Simulation summary

According to harmonic transition-state theory on RPBE//rev-vdW-DF2, the reaction MoCp(CO)(NO)* → MoCp(NO)* + CO* on Mo(111) (remark: a reactant or product has no intact minimum; further bonds break past the saddle) has a log10(k1/s⁻¹), forward step, T = 200 °C of 7.7, a log10(k1/s⁻¹), forward step, T = 300 °C of 8.5 and a log10(k1/s⁻¹), forward step, T = 400 °C of 9.1.

At the harmonic transition-state theory on RPBE//rev-vdW-DF2 level, the reaction H2* → 2 H* on Ru(0001) precovered with 11.8 O per nm² (1.02 nm² cell) (remark: a stray imaginary mode, so a lower structure may lie near) shows a log10(k1/s⁻¹), forward step, T = 200 °C of 5.2, a log10(k1/s⁻¹), forward step, T = 300 °C of 6.0 and a log10(k1/s⁻¹), forward step, T = 400 °C of 6.5.

According to harmonic transition-state theory on rev-vdW-DF2, the reaction Rh(EtCp)* + H* → Rh* + EtCpH* on Rh(211) (EtCpH: 1-ethylcyclopentadiene) (remark: this method missed its lab check on barriers; the saddle is only one stage's, and another may be higher; DFT didn't follow the whole path; the saddle is mainly another motion than the bond's breaking) has a log10 of the forward rate constant in s⁻¹ at 200 °C, per site at unit coverages of -0.6, a log10 of the forward rate constant in s⁻¹ at 300 °C, per site at unit coverages of 1.6, a log10 of the forward rate constant in s⁻¹ at 400 °C, per site at unit coverages of 3.1 and a log₁₀(k_−1/s⁻¹), reverse step, per site with θ = 1 for each reacting adsorbate, T = 300 °C of 6.5.

According to harmonic transition-state theory on r2SCAN+rVV10//rev-vdW-DF2, the reaction Ir(MeCp)(chd)* → Ir(MeCp)* + chd* on Ir(211) (chd: 1,3-cyclohexadiene) (remark: the same calculation in rev-vdW-DF2 missed its lab check on barriers; DFT didn't follow the whole path; an earlier saddle may be higher) has a log10(k1/s⁻¹), forward step, T = 200 °C of 7.6, a log10(k1/s⁻¹), forward step, T = 300 °C of 8.6, a log10(k1/s⁻¹), forward step, T = 400 °C of 9.2, a log₁₀(k_−1/s⁻¹), reverse step, per site with θ = 1 for each reacting adsorbate, T = 300 °C of -6.1 and a log10 of the reaction probability per gas-surface collision at 300 °C of 0.0.